DFT results

formula  symmetry  case  method  local magnetic moment on Cr [Bohr magnetons]
titanium  P63/mmc  Cr on a lattice site  optB86b-vdW on r2SCAN geometries  2.35
titanium monosilicide  Pnma  substitutional Cr impurity at the Ti site  RPBE on r2SCAN geometries  1.88